Relaxed structures from a DFT study of an As dangling bond (backed by three Ga) near the interface of HfO2 on GaAs(110)

They can include metastable forms and reference structures, such as a clean host or a free molecule. Learned potentials proposed many of the starting structures, and made any amorphous part.

A reaction's end (As48Ga48H4Hf39O78, charge +1, net moment 1 μB), relaxed in r2SCAN:
217
Lattice="11.3358 0 0 0 12.0234 0 -0.0142 0.5917 27.5038" pbc="T T T"
As 7.079 0.127 0.003
Ga 8.203 2.29 0.105
As 7.19 8.361 0.154
As 1.27 0.093 0.304
As 6.939 4.426 0.282
Ga 2.809 2.051 0.421
As 1.191 3.963 0.39
Ga 8.669 10.284 0.459
Ga 8.466 6.328 0.6
Ga 2.698 10.149 0.556
As 1.297 8.093 0.731
Ga 2.455 5.959 0.757
Ga 5.862 0.227 2.171
As 9.806 2.171 2.212
H 4.798 7.269 2.269
Ga 6.159 8.651 2.282
Ga 0.023 0.229 2.391
As 4.29 2.13 2.407
Ga 5.741 4.112 2.379
As 4.341 10.271 2.366
Ga 11.266 4.091 2.463
As 4.101 5.922 2.519
As 9.944 6.166 2.527
As 9.963 10.263 2.538
Ga 11.248 8.214 2.697
As 7.08 0.18 4.347
Ga 8.525 2.152 4.312
As 1.449 0.209 4.416
Ga 2.925 2.161 4.442
As 1.432 4.137 4.42
As 7.097 4.163 4.425
Ga 2.905 10.239 4.404
Ga 8.508 6.161 4.474
As 7.14 8.211 4.462
Ga 8.538 10.247 4.503
Ga 2.781 6.178 4.573
As 1.466 8.234 4.556
Ga 0.049 0.195 6.449
Ga 5.707 0.186 6.37
As 9.929 2.18 6.351
Ga 0.019 4.169 6.411
Ga 5.696 4.173 6.441
Ga 5.673 8.226 6.434
As 4.263 10.231 6.437
As 4.28 2.182 6.471
As 4.289 6.199 6.494
As 9.944 6.192 6.46
Ga 0.027 8.202 6.535
As 9.963 10.22 6.497
Ga 8.529 2.181 8.366
As 1.466 4.203 8.383
As 7.102 4.192 8.447
As 7.104 8.216 8.437
As 7.12 12.197 8.368
As 1.422 0.197 8.495
Ga 2.861 2.175 8.474
Ga 2.882 6.199 8.509
Ga 8.523 6.195 8.454
As 1.45 8.2 8.522
Ga 2.849 10.217 8.455
Ga 8.555 10.197 8.502
As 9.988 2.217 10.34
Ga 0.08 4.206 10.373
Ga 5.648 4.179 10.444
As 9.938 6.186 10.45
Ga 5.67 8.239 10.436
Ga 5.688 12.193 10.35
As 4.252 2.167 10.482
As 4.277 6.222 10.523
Ga 0.063 8.146 10.547
As 4.213 10.227 10.472
As 10.001 10.179 10.511
Ga 0.043 12.213 10.555
As 7.291 12.198 12.206
Ga 8.517 2.283 12.267
As 1.536 4.183 12.331
As 7.044 4.203 12.435
Ga 8.402 6.217 12.365
As 7.041 8.243 12.438
Ga 8.587 10.129 12.515
Ga 2.754 10.208 12.504
Ga 2.923 2.136 12.589
As 1.462 8.123 12.577
As 1.379 12.239 12.65
Ga 2.991 6.147 12.659
Ga 5.691 12.089 13.942
As 10.035 2.354 14.207
Ga 0.007 4.515 14.157
As 9.675 6.247 14.413
Ga 11.184 8.194 14.433
As 4.177 10.225 14.409
Ga 5.713 4.162 14.534
Ga 5.672 8.242 14.501
As 4.368 2.07 14.552
Ga 11.127 12.237 14.645
As 4.324 6.189 14.736
As 9.803 10.2 14.677
H 8.99 2.413 15.301
O 1.193 5.108 15.404
O 6.505 11.691 15.594
H 6.639 8.469 15.701
O 7.029 4.136 15.953
O 0.404 8.036 16.318
O 0.079 0.729 16.513
Hf 4.373 11.938 16.63
Hf 8.33 5.637 16.751
Hf 1.561 6.27 16.85
O 8.663 7.898 17.217
O 9.061 3.835 17.315
Hf 10.242 9.073 17.35
O 6.527 6.313 17.432
Hf 7.241 11.63 17.392
O 3.078 1.208 17.453
O 5.851 1.209 17.467
O 2.74 10.765 17.482
Hf 6.927 2.881 17.625
O 3.239 7.498 17.628
O 8.526 1.328 17.685
Hf 10.387 2.35 17.665
O 2.888 4.931 17.712
O 5.092 3.798 17.846
O 5.378 10.521 17.767
O 8.985 10.671 17.811
O 0.208 5.532 18.031
Hf 4.641 5.951 18.029
Hf 1.295 12.2 18.061
O 1.08 2.476 18.203
Hf 3.211 3.03 18.385
Hf 3.71 9.304 18.484
O 0.071 10.427 18.679
O 8.71 5.963 18.758
Hf 7.419 7.586 18.946
O 10.809 0.941 19.136
O 10.634 7.943 19.057
O 5.282 7.775 19.24
O 7.25 11.799 19.493
Hf 9.326 11.699 19.617
O 7.161 3.233 19.66
O 10.418 3.47 19.677
Hf 10.545 5.933 19.65
O 2.158 9.078 19.861
O 7.712 9.292 19.89
O 1.938 0.684 19.98
O 4.349 2.153 20.033
O 2.255 3.758 20.049
O 4.929 5.242 19.985
O 4.218 10.365 20.221
Hf 0.724 2.415 20.444
Hf 0.169 9.158 20.381
Hf 6.286 10.484 20.665
O 7.255 6.838 20.841
Hf 8.778 3.399 20.943
O 8.93 1.255 20.979
Hf 5.534 3.458 20.972
O 0.675 6.397 21.033
O 10.136 10.604 21.093
Hf 3.495 0.597 21.241
O 9.414 5.289 21.239
Hf 5.265 6.8 21.285
O 3.293 7.072 21.45
Hf 2.267 5.17 21.554
O 5.429 12.112 21.616
O 10.043 8.039 21.691
Hf 3.13 9.169 21.745
O 5.299 8.829 21.904
O 0.157 1.285 22.087
O 0.887 3.705 22.109
O 7.222 4.34 22.126
O 4.111 4.29 22.24
O 1.143 8.922 22.233
O 7.54 10.86 22.351
O 2.889 1.882 22.57
Hf 8.184 6.266 22.597
O 3.049 11.07 22.56
O 5.929 2.32 22.711
Hf 9.196 9.575 22.751
Hf 9.66 0.893 22.874
O 9.322 2.99 22.865
Hf 0.203 7.254 23.069
O 5.893 6.499 23.193
O 1.781 5.893 23.377
O 7.746 8.268 23.374
Hf 6.253 12.279 23.414
O 9.995 6.062 23.632
Hf 0.933 2.421 23.747
O 10.041 11.14 23.801
Hf 5.807 8.656 23.948
O 3.519 8.838 23.931
Hf 4.218 3.039 23.957
Hf 7.599 3.187 24.022
O 7.908 1.14 24.061
O 10.271 8.61 24.186
O 5.521 10.611 24.298
O 4.576 0.957 24.486
O 7.817 5.325 24.5
O 10.71 1.445 24.622
Hf 3.405 11.373 24.553
O 1.726 12.453 24.663
O 2.42 3.206 24.84
O 3.996 5.038 24.778
O 0.175 4.218 24.869
O 5.912 3.527 25.022
Hf 5.804 5.68 25.196
O 0.896 7.281 25.167
Hf 2.022 5.242 25.273
O 1.002 9.872 25.331
Hf 9.82 5.094 25.396
Hf 11.316 11.664 25.389
O 5.529 7.596 25.555
Hf 2.588 8.521 25.668
O 8.818 3.373 25.799
Hf 10.75 8.579 26.087
O 3.438 10.305 26.318
O 3.065 6.724 26.452
O 9.761 6.798 26.569
O 10.06 10.445 26.606
H 3.877 2.672 26.8
